Simulation summary

With r2SCAN on HSE06 geometries, we obtain for W on Ga's site in wurtzite GaN [P63mc] (charge +1, spin 1, about C3v symmetry, nucleus: Ga with 4 N at 1.93 to 1.98 Å, 3.24 Å from the atom with the most spin, mean of 6 alike) a quadrupole coupling eQVzz/h of ⁶⁹Ga of 13.3 MHz and a net spin on the atom (in its Voronoi cell) of 0.016 electrons.